* gas-phase electron-impact dissociative ionization e + RhOCl → RhO⁺ + Cl + 2e: r2SCAN-D4//ωB97X-D3(BJ) (remark: not checked against measurements) 0 K thermochemical threshold energy 12.32 eV
* gas-phase dissociative electron attachment e⁻ + TaF5(NHMe2) → TaF4(NHMe2)⁻ (as loosely held pieces) + F: B2GP-PLYP-D3(BJ)//ωB97X-D3(BJ) (remark: not checked against measurements) 0 K thermochemical threshold energy 5.41 eV
* gas-phase dissociative ionization e⁻ + GaCl2(OSiMe3) → GaCl(OSiMe3)⁺ (rearranged) + Cl + 2 e⁻: r2SCAN-D4//ωB97X-D3(BJ) (remark: not checked against measurements) 0 K thermochemical threshold energy 10.25 eV
* dissociative electron attachment to gas-phase RuBr4 yielding Br⁻ and RuBr3: PBE0-D3(BJ)//ωB97X-D3(BJ) (remark: not checked against measurements) 0 K thermochemical threshold energy -1.21 eV
* gas-phase electron-impact dissociative ionization e + GeBr3I → GeBr2I⁺ + Br + 2e: B2GP-PLYP-D3(BJ)//ωB97X-D3(BJ) (remark: not checked against measurements) 0 K thermochemical threshold energy 10.88 eV
* gas-phase dissociative ionization e⁻ + GeH2(tBu) → GeH(tBu)⁺ + H + 2 e⁻: B2GP-PLYP-D3(BJ)//ωB97X-D3(BJ) (remark: not checked against measurements) 0 K thermochemical threshold energy 10.11 eV
* the gas-phase dissociative ionization e⁻ + ZnEt(iBu) → Zn(iBu) + C2H5⁺ + 2 e⁻: ωB97M-V//ωB97X-D3(BJ) (remark: not checked against measurements) 0 K thermochemical threshold energy 10.84 eV
* the gas-phase dissociative ionization e⁻ + HfI(NMe2)3 → HfI(NMe2)2 + NMe2⁺ + 2 e⁻: PBE0-D3(BJ)//ωB97X-D3(BJ) (remark: not checked against measurements; a ground state's spin is unsure; the ion is taken intact, though it has a lower isomer) 0 K thermochemical threshold energy 12.81 eV
* the gas-phase dissociative electron attachment e⁻ + ZnH(SH) → Zn(SH) + H⁻: r2SCAN-D4//ωB97X-D3(BJ) (remark: not checked against measurements) 0 K thermochemical threshold energy 2.60 eV
* gas-phase dissociative electron attachment e⁻ + MoOCl(OEt) → MoCl(OEt)⁻ + O: r2SCAN-D4//ωB97X-D3(BJ) (remark: not checked against measurements) 0 K thermochemical threshold energy 5.43 eV
* the gas-phase dissociative ionization e⁻ + SeH → Se⁺ + H + 2 e⁻: PBE0-D3(BJ)//ωB97X-D3(BJ) (remark: not checked against measurements) 0 K thermochemical threshold energy 12.90 eV
* gas-phase dissociative electron attachment e⁻ + Ga(CH2tBu)Cl2 → Ga(CH2tBu)Cl + Cl⁻: B2GP-PLYP-D3(BJ)//ωB97X-D3(BJ) (remark: not checked against measurements) 0 K thermochemical threshold energy 0.83 eV
* gas-phase EI fragmentation pathway CF2Br2 + e⁻ → CF2Br + Br⁺ + 2e⁻: PBE0-D3(BJ)//ωB97X-D3(BJ) 0 K thermochemical threshold energy 14.41 eV
* Br-loss channel forming ZnCl⁻ in DEA to gaseous ZnClBr: ωB97M-V//ωB97X-D3(BJ) (remark: not checked against measurements) 0 K thermochemical threshold energy 1.65 eV
* the gas-phase dissociative electron attachment e⁻ + Si(NH2)(NMe2)3 → Si(NH2)(NMe2)2 + NMe2⁻: ωB97M-V//ωB97X-D3(BJ) (remark: not checked against measurements) 0 K thermochemical threshold energy 3.85 eV
* gas-phase dissociative electron attachment e⁻ + MgEt(OH) → Mg(OH) + C2H5⁻: CCSD(T)//ωB97X-D3(BJ) (remark: not checked against measurements) 0 K thermochemical threshold energy 2.67 eV
* CF⁺ + CF2 + 2e⁻ fragmentation channel of gas-phase C2F3 under electron impact, parent molecule: trifluorovinyl radical: r2SCAN-D4//ωB97X-D3(BJ) (remark: not checked against measurements) 0 K thermochemical threshold energy 12.62 eV
* I-loss channel forming GeClI⁻ in DEA to gaseous GeClI2: ωB97M-V//ωB97X-D3(BJ) (remark: not checked against measurements) 0 K thermochemical threshold energy -0.87 eV
* F-loss channel forming PCl⁻ in DEA to gaseous PFCl: PBE0-D3(BJ)//ωB97X-D3(BJ) (remark: not checked against measurements) 0 K thermochemical threshold energy 3.67 eV
* reaction Zn(NCO)(g) + e⁻ → Zn⁺(g) + NCO(g) + 2e⁻: B2GP-PLYP-D3(BJ)//ωB97X-D3(BJ) (remark: not checked against measurements) 0 K thermochemical threshold energy 11.36 eV
* F-loss channel forming HCO⁻ in DEA to gaseous HCOF: PBE0-D3(BJ)//ωB97X-D3(BJ) (remark: not checked against measurements) 0 K thermochemical threshold energy 4.88 eV
* gas-phase ion-pair formation e⁻ + AlMe(SiMe3) → AlMe⁺ + SiMe3⁻ + e⁻: PBE0-D3(BJ)//ωB97X-D3(BJ) (remark: not checked against measurements) 0 K thermochemical threshold energy 8.46 eV
* gas-phase EI fragmentation pathway Ta(SiCl3)Cl4 + e⁻ → Ta(SiCl3)Cl3 + Cl⁺ + 2e⁻: B2GP-PLYP-D3(BJ)//ωB97X-D3(BJ) (remark: not checked against measurements) 0 K thermochemical threshold energy 16.78 eV
* gas-phase dissociative electron attachment e⁻ + Ge(OH)(dmap) → Ge(dmap)⁻ (rearranged) + OH, dmap: 1-dimethylamino-2-propoxo: PBE0-D3(BJ)//ωB97X-D3(BJ) (remark: not checked against measurements) 0 K thermochemical threshold energy 4.14 eV
* the gas-phase dissociative ionization e⁻ + CFBr2I → CFBrI⁺ + Br + 2 e⁻: CCSD(T)//ωB97X-D3(BJ) 0 K thermochemical threshold energy 10.28 eV
* gas-phase dissociative ionization e⁻ + GeMe3(OSiH3) → GeMe2(OSiH3) + CH3⁺ + 2 e⁻: PBE0-D3(BJ)//ωB97X-D3(BJ) (remark: not checked against measurements) 0 K thermochemical threshold energy 13.34 eV
* gas-phase electron-impact dissociative ionization e + VO2Br → VO2⁺ + Br + 2e: CCSD(T)//ωB97X-D3(BJ) (remark: not checked against measurements; some of this molecule's thresholds have a large triples correction) 0 K thermochemical threshold energy 12.18 eV
* SiH3⁺ + SiH3CH2CH2 + 2e⁻ fragmentation channel of gas-phase (CH2SiH3)2 under electron impact, parent molecule: 1,4-disilabutane: B2GP-PLYP-D3(BJ)//ωB97X-D3(BJ) (remark: not checked against measurements) 0 K thermochemical threshold energy 11.45 eV
* dissociative electron attachment to gas-phase N2H yielding H⁻ and N2, parent molecule: diazenyl radical: B2GP-PLYP-D3(BJ)//ωB97X-D3(BJ) (remark: not checked against measurements; the neutral has a lower form) 0 K thermochemical threshold energy -0.92 eV
* the gas-phase dissociative electron attachment e⁻ + ZnEt(tBu) → ZnEt + tBu⁻: ωB97M-V//ωB97X-D3(BJ) (remark: not checked against measurements) 0 K thermochemical threshold energy 2.62 eV
* gas-phase dissociative ionization e⁻ + WCl5(OMe2) → WCl4(OMe2) + Cl⁺ + 2 e⁻: B2GP-PLYP-D3(BJ)//ωB97X-D3(BJ) (remark: not checked against measurements) 0 K thermochemical threshold energy 15.76 eV
* gas-phase dissociative ionization e⁻ + ZnCl2(thf) → ZnCl2⁺ + THF + 2 e⁻, thf: tetrahydrofuran: PBE0-D3(BJ)//ωB97X-D3(BJ) (remark: not checked against measurements) 0 K thermochemical threshold energy 12.20 eV